crystal  space group  theory  ΔE (vs. P2 phase) [meV/atom]
hexagonal ordered Sn0.5Ge0.5  P6_3mc  DFT (PBE)  -121.1